Compound; Symmetry; Theory; Bulk modulus [GPa]
InGa2NAs2; Imm2; DFT-HSE06; 88
BeMgCd2S2Se2; Pm; PET-OMat-S (machine-learned potential); 53
Pt4S7Te; R3m; DFT-HSE06; 59
Al2Si2O7; C2/m; DFT-PBEsol; 200
Hg4Te3S; P-43m; DFT-PBEsol; 45
In2ScLa5N2; I4/mmm; HISS; 78
Al2SrS4; I422; DFT-PBEsol; 40
Al4N3P; P3m1; MACE-MPA-0 (machine-learned potential); 148